magnesium zinc oxide MgZn4O5 (C2/m), (100) face, 13.0 Å film by r²SCAN -> surface energy 2.23 J/m²